First-principles data

[DFT (PBEsol)] LaMgSiAs (P-3m1): ΔH_f = -0.89 eV atom⁻¹
[DFT (PBEsol)] ThTcSi (P4/nmm): ΔH_f = -0.64 eV atom⁻¹
[r2SCAN meta-GGA] ScGeSi (Cmcm): ΔH_f = -0.55 eV atom⁻¹
[r2SCAN meta-GGA] Pd2AgAuH2 (Cmmm): ΔH_f = -0.05 eV atom⁻¹
[r2SCAN meta-GGA] CaIn3 (P63/mmc), no spin: ΔH_f = -0.40 eV atom⁻¹
[r2SCAN meta-GGA] Ti3Co5Ni15P6 (R3m): ΔH_f = -0.51 eV atom⁻¹
[r2SCAN meta-GGA] BaPdSb (Pnma): ΔH_f = -0.93 eV atom⁻¹
[r2SCAN meta-GGA] Pb3(BO3)2 (R-3c): ΔH_f = -1.85 eV atom⁻¹
[r2SCAN+D4] Li3IrAs6 (R-3c): ΔH_f = -0.30 eV atom⁻¹
[r2SCAN meta-GGA] La2YbSi2Te2 (P-3m1): ΔH_f = -1.38 eV atom⁻¹
[r2SCAN+rVV10] WOSCl2 (Imm2): ΔH_f = -1.28 eV atom⁻¹
[r2SCAN+rVV10] Sr2ZnAs2 (Ibam): ΔH_f = -1.16 eV atom⁻¹